crystal, space group, case, theory, "distance from the Si atom to its nearest neighbour, Al (charge +2) [Å]"
Al4Sb3As, P-43m, "interstitial Si, an ordered alloy", r2SCAN+rVV10, 2.87